Calculated properties

We ran HSE on the point defect Sb_Sn in a sheet of InSnTe (1/8 substitution) (remark: doubtful) and found that its work function is 4.02 eV.
When the (110) surface of B2 CaPd (film thickness 14.7 Å) is calculated with HISS, the work function is 3.07 eV.